Computed values

We ran r2SCAN50+SOC on the cesium potassium rubidium fluoride CsKRb₃F₅ [Cm] (remark: doubtful: it includes the strain energy of another functional's geometry) and found that its CsRb₄F₅–CsK₄F₅ mixing energy (C2/m endmembers as reference) is 2.445 meV/atom.